formula, symmetry, system, measured, method, remark, result
4H-SnS2, P63mc, "sheet, 5 layers", "SnS2 (P-3m1): electron affinity = 4.16 eV (single crystal, 300 K, slight surface contamination, possible band bending, XPS and IPES)", PBE+D3, doubtful, electron affinity χ 5.54 eV
CsCl-type thallium iodide, #221, "neutral I monovacancy (V_I), I-rich limit, 32-atom supercell", -, PET-OMat-S (machine-learned potential), -, defect formation enthalpy ΔHf 1.44 eV
Al3Ga3As4Sb2, #8, -, -, GGA-PBE, -, bulk modulus B 57 GPa
Hg8SeSTe6, #38, -, -, Stillinger-Weber (force field), -, Hill shear modulus 15.66 GPa; isotropic Young's modulus in the Voigt–Reuss–Hill (VRH) scheme 42.19 GPa; Γ-point frequency of the computational cell's topmost phonon branch 321.6 cm^-1; enthalpy of mixing ΔH_mix from the I-42m end members Hg4STe3 and Hg4SeTe3 0.587 meV/atom; νH 0.347; polycrystalline longitudinal sound velocity 2.871 km s⁻¹
Ca2Ti2MnO8, #12, "(110) facet, 5.2 Å thick film", -, GGA-PBEsol, -, electron affinity χ 3.70 eV
MoAl2, #123, "neutral Mo monovacancy (V_Mo), Al-rich limit, 36-atom supercell", -, r²SCAN, -, defect formation enthalpy ΔHf 1.96 eV
NaCl-type magnesium selenide, -, "(001) facet, 16.3 Å thick film", -, HSE06@PBE, -, E_vac − E_VBM 5.82 eV
CdFeCl4, C2/m, "sheet, 2 layers", -, GGA-PBE, -, mean density of states in a window of roughly ±0.2 eV centred on EF 0.638 states/eV per atom; DOS spin polarization near EF -100 %; maximum site-projected spin moment 3.418 μB
In2SeS, #156, "freestanding sheet, 2 ML", -, PBE+D3(BJ), -, theoretical band gap 1.25 eV
titanium monosilicide, #65, "(010) facet, 8.2 Å thick film", -, GGA-PBEsol, -, E_vac − EF 3.65 eV
MoSi2C3, #44, "(010) facet, 19.3 Å thick film", -, LDA, -, E_vac − EF 5.48 eV
orthorhombic MnCoSi, -, "(100) facet, 8.6 Å thick film", -, GGA-PBE, -, E_vac − EF 4.06 eV